When the reaction H2 → H* + H* (dissociative adsorption) on bare (0001) face of low quartz (SiO₂) terminated by siloxane groups (1.44 nm² cell) is calculated with transition-state theory on rev-vdW-DF2//r2SCAN+rVV10 (remark: r2SCAN+rVV10 missed its lab check on barriers; another bond may react more easily; may be largely strain), the base-10 logarithm of the forward reaction rate (s⁻¹ per vacant site) for the gaseous reactant at 1 Torr and 100 °C is -40.8, the base-10 logarithm of the forward reaction rate (s⁻¹ per vacant site) for the gaseous reactant at 1 Torr and 200 °C is -31.3, the base-10 logarithm of the forward reaction rate (s⁻¹ per vacant site) for the gaseous reactant at 1 Torr and 300 °C is -25.1 and the base-10 logarithm of the forward reaction rate (s⁻¹ per vacant site) for the gaseous reactant at 1 Torr and 400 °C is -20.8.

When a surface O atom (bonded to H, and to C of the adsorbate; 2.2 Å above the adsorbate-free surface's top heavy atom) beside reacted COS (turned into CHO2S (with OH from the slab, on Hf)) on hydroxylated m-HfO₂(-111) with terminal and bridging OH coverages of 2.3 and 2.3 nm⁻² (coverage 0.76 per nm²) is calculated with HSE06 ΔSCF on r2SCAN+rVV10 geometries (remark: its lab check passed, but had no case like this; other products may be lower), the O 1s core-level binding energy (CLBE, from the surface's pre-adsorption vacuum level, aligned to one measured peak) is 539.39 eV and the oxygen 1s core-electron binding energy shift (ΔCEBE) from the same level in the substrate is 4.19 eV.